First-principles data

| Compound | System | Theory | Remark | Result |
|---|---|---|---|---|
| amorphous InGaZnO4 | In atom (with a share of the trapped electrons; neighbours O at 2.10, 2.12, 2.18 and 2.34 Å; nearest metal In at 2.93 Å; 1.58 Å from the defect) at an O vacancy with one H 4.2 Å away (charge -1; as H on metal; the missing O was bonded to 2 In, 1 Ga and 1 Zn; the metals nearest to the vacant site are In at 1.6 Å, In at 2.0 Å, Zn at 2.2 Å, Ga at 3.3 Å and Ga at 3.4 Å) | HSE06 on r2SCAN geometries | such values missed their lab check, which had only other elements; a learned potential made the glass; metals trap two of the electrons, and in HSE06 such forms are almost never as stable as charge +1 | C_Q(¹¹⁵In) 258 MHz; EFG tensor asymmetry 0.30 |
| bare Mo(110) | C atom (bonded to 3 H and Zn) of intact adsorbed ZnMe2, coverage 0.89 per nm² | r2SCAN ΔSCF on r2SCAN+rVV10 geometries | not checked against measurements; at best metastable, as a reacted form is lower | ΔBE(C 1s) + Φ(adsorbate-free surface), relative to C coordinated to 3 H and one Zn in gaseous ZnMe2 -1.68 eV; initial-state part of the C 1s shift (relative to C bonded to 3 H and Zn in gaseous ZnMe2, after adding the adsorbate-free surface's work function) 1.21 eV; final-state (screening) part of the C 1s shift (relative to C bonded to 3 H and Zn in gaseous ZnMe2, after adding the adsorbate-free surface's work function) -2.89 eV |
| hfac ligand stripping from aluminum in Al(hfac)* on Cu(111), with Al and hfac both remaining adsorbed | hfac: hexafluoroacetylacetonate | harmonic transition-state theory on rev-vdW-DF2 | this method missed its lab check on barriers | log10(k1/s⁻¹), forward step, T = 200 °C -8.9; log10(k1/s⁻¹), forward step, T = 300 °C -4.8; log10(k1/s⁻¹), forward step, T = 400 °C -2.1; base-10 logarithm of the per-site reverse rate constant in s⁻¹ at 300 °C and unit coverages 13.1 |
| CH3Br/HfSi(210) adsorption system (Si-terminated surface, crystal axes chosen so that b < c < a) | - | RPBE//rev-vdW-DF2 | the same calculation in rev-vdW-DF2 missed its lab check on binding energies | adsorption Gibbs free energy ΔG_ads(T, p) at T = 200 °C and p = 10 Pa, harmonic approximation 0.80 eV; adsorption Gibbs free energy ΔG_ads(T, p) at T = 300 °C and p = 10 Pa, harmonic approximation 1.02 eV; adsorption Gibbs free energy ΔG_ads(T, p) at T = 400 °C and p = 10 Pa, harmonic approximation 1.24 eV |